Computed values

WF$_{6}$ adsorbate on a hydroxylated In$_{2}$O$_{3}$(111) surface (bixbyite structure) with a bridging OH coverage of 3.4 per nm², undissociated, 0.56 molecules/nm² / r2SCAN+rVV10 (remark: not checked against measurements; at best metastable, as a reacted form is lower in r2SCAN+rVV10; a bond of the surface opens) / ΔE$_{ads}$ (negative means binding): -2.08 eV
face-centred cubic rhodium (110) with a thin melt-quenched Al$_{2}$O$_{3}$ cap layer, 49×10¹⁴ atoms/cm² in the layer, 2-sample average, 123 Å² lateral cell / PBEsol + Boltzmann transport (remark: the same calculation in r2SCAN missed its lab check; a learned potential made the layer) / drift-momentum loss fraction 1 − p on electron scattering (specular = 0): 0.736 / one surface's contribution to (ρ − ρ$_{0}$)d in a thick film, averaged over all current directions: 4.42 μΩ cm nm / thickness-normalised excess resistivity Δρ·d for one surface of a thick film, current in the [1$\bar{1}$0] direction: 3.39 μΩ cm nm / thickness-normalised excess resistivity Δρ·d for one surface of a thick film, current in the [001] direction: 5.44 μΩ cm nm
amorphous SiO2 with 4.1 OH per nm², reaction O-H* + SiH2(NEt2)2 → O-SiH2(NEt2)* + HNEt2 (SiH2(NEt2)2 = bis(diethylamino)silane), 1.45 nm² cell, gas at 10 Pa / transition-state theory on optB88-vdW//r2SCAN+rVV10 (remark: not checked against measurements; one patch of a glass that a learned potential made; the reference surface relaxed to a lower form; the slab has a lower form) / log10 of the first-order rate constant for desorption of the gaseous product in s⁻¹ at 250 °C: 11.2
bare NiAl(110) surface, Ru atom (in a molecule with no bond to the surface; bonded to 10 C) of intact adsorbed Ru(EtCp)2, adsorbate coverage of 1.08 per nm² / r2SCAN+rVV10 / shortest Ru–C bond length: 2.17 Å / maximum bond distance r$_{max}$(Ru–C): 2.20 Å / vertical offset Δz from the highest non-H atom of the pre-adsorption surface: 4.3 Å
a-InGaZnO$_{4}$, O vacancy holding one H (charge -1; with two electrons trapped on metals) / DFT (r2SCAN) (remark: not checked against measurements; a learned potential made the glass; without the cell's charged background, about 0.2 eV higher per unit of positive charge; with the core hole its sign may differ; some sites may ionize in a larger cell; some sites aren't minima in HSE06; some sites include a lasting rearrangement of the glass; most sites are probably less stable than at charge +1) / mean of 47 per-site averages of the initial-state O 1s XPS binding energy shift for oxygen within 4 Å of the defect, with respect to the same atoms in its absence: -0.04 eV / initial-state O 1s core-level shift (CLS) in binding energy, averaged over O within a 4 Å radius of the defect versus the same atoms in the pristine host, lowest among 47 defect sites: -0.29 eV / initial-state O 1s ⟨E$_{B}$(with defect) − E$_{B}$(without defect)⟩ over the same O atoms within 4 Å of the defect (maximum of 47 sites): 0.15 eV
adsorbed SiBr on Si-terminated tetragonal MoSi$_{2}$(112) / optB88-vdW//rev-vdW-DF2 (remark: the same calculation in rev-vdW-DF2 missed its lab check; the surface itself rearranges) / ΔE$_{form}$ with SiH$_{4}$, HBr and H$_{2}$ gases as the energy reference: -1.05 eV
Pt ad-cluster of 5 atoms on W(110), most stable horizontal arrangement / r2SCAN+rVV10 / d$_{min}$(Pt-Pt) in the cluster: 2.71 Å / minimum distance to surface W atoms: 2.52 Å / sum of the Bader charges of the cluster atoms: -3.68 e / Hirshfeld net spin population N↑ − N↓ of the cluster: 0.0 μ_B / adhesion energy from a single-point free-cluster reference at the supported geometry (positive if bound): 26.41 eV
CF$_{3}$C⁻ + N dissociation channel of electron attachment to an isolated CF$_{3}$CN molecule, parent molecule: trifluoroacetonitrile / PBE0-D3(BJ)//ωB97X-D3(BJ) (remark: not checked against measurements) / thermodynamic energy threshold E$_{thr}$ at 0 K: 6.57 eV